Simulation summary

PBE0-D3(BJ)//ωB97X-D3(BJ) predicts that electron-impact cracking of TaO₂H gas to TaO₂⁺ + H + 2e⁻ (remark: not checked against measurements) has a minimum energy thermochemically required for the reaction at 0 K of 11.61 eV.
rev-vdW-DF2 predicts that the reaction CH2CO* → CH2* + CO* on Ru(10-15) (remark: not checked against measurements) has a reaction energy at infinite separation of the adsorbed species of -0.54 eV.
harmonic transition-state theory on r2SCAN+rVV10//rev-vdW-DF2 predicts that WHO₂Cl* → WO₂Cl* + H* on W(110) (remark: the same calculation in rev-vdW-DF2 missed its lab check on barriers) has a log10 kf(200 °C) in s⁻¹ of 13.0, a log10 kf(300 °C) in s⁻¹ of 13.1, a log10 kf(400 °C) in s⁻¹ of 13.1 and a log₁₀(k_−1/s⁻¹), reverse step, per site with θ = 1 for each reacting adsorbate, T = 300 °C of 7.0.
PBEsol on HSE06 geometries gives a complex of an O-on-C substitution and a vacant C site (OC–VC) in 4H-CSi (P6₃mc, No. 186) (4H polytype, charge +1, spin 1/2, on the hexagonal site of C and the quasi-cubic site of C, about Cs symmetry, nucleus: Si with 4 C at 1.88 to 1.93 Å, 3.12 Å from the atom with the most spin, mean of 2 alike) (remark: rough, as it's sensitive to the k-mesh; the isotropic part lacks core polarization) an isotropic part of the ²⁹Si hyperfine tensor of -7.22 MHz and a ²⁹Si anisotropic HFCC A_aniso (A∥ = A_iso + 2A_aniso) of -1.05 MHz.
r2SCAN molecular dynamics predicts that a recoiling Si atom in Si (Fd-3m) (bonded to 4 Si, 144-atom cell at 0 K, kicked along [-0.33 -0.95 -1], 49° from pointing at a bonded neighbour, on a line that passes 0.9 Å from the Si atom 3.7 Å ahead, one trajectory after a recoil of 11.9 eV) has a distance of the primary knock-on atom (PKA) from its initial position at 37.17 fs of 2.50 angstrom, a distance of the primary knock-on atom (PKA) from its initial position at 57.37 fs of 3.19 angstrom and a distance of the primary knock-on atom (PKA) from its initial position at 85.28 fs of 3.71 angstrom.
harmonic transition-state theory on rev-vdW-DF2 predicts that CH₂NC* dissociation into CH₂* and CN* on the Al/Co-terminated CoAl(110) surface (remark: this method missed its lab check on barriers; the program warned about an electronic state; the barrier may be far too high, as the path may not begin at the reactant's lowest pose) has a log10 kf(200 °C) in s⁻¹ of 5.7, a log10 kf(300 °C) in s⁻¹ of 6.9, a log10 kf(400 °C) in s⁻¹ of 7.7 and a log₁₀(k_−1/s⁻¹), reverse step, per site with θ = 1 for each reacting adsorbate, T = 300 °C of 2.5.
r2SCAN+rVV10//rev-vdW-DF2 gives C₂H₆(a) → 2 CH₃(a) over the Al/Ni-terminated NiAl(110) facet (remark: the same calculation in rev-vdW-DF2 missed its lab check; the surface itself rearranges) an activation energy (Ea) relative to the adsorbed reactant state of 2.99 eV and a transition-state energy referenced to the vapour-phase reactant of 2.78 eV.
ωB97M-V/SMD//B3LYP-D4 predicts that the aqueous cleavage of the Sn-O bond of Sn(OH)3-OSn(OH)2CH3 (a cluster model of a tin-oxo resist) by HF with H3O⁺ (3 further explicit waters, etchant at 1 mol/L, its parts already together, a path on which the metal first binds the new group) (remark: this method missed its lab check; includes the metal's uptake of water; the metal may hold too few waters; forms with a further bridge, which can be much lower, were left out) has an electronic energy of the reactant complex relative to the isolated reactants of -179.5 kJ mol⁻¹, an electronic energy ΔE of the first TS (formation of the tin-fluorine bond) with the isolated reactants as zero of -137.2 kJ mol⁻¹, an electronic energy of the first intermediate (bond intact, new non-water ligand on the metal) relative to the separated reactants of -197.1 kJ mol⁻¹, a ΔE(TS2, 2 H transfers) relative to separated reactants of -170.0 kJ mol⁻¹, an electronic energy of the second intermediate (bond intact, new non-water ligand on the metal) relative to separated reactants of -203.0 kJ mol⁻¹ and an electronic energy change from the separated reactants to transition state 3 (Sn-O bond dissociation) of -167.8 kJ mol⁻¹.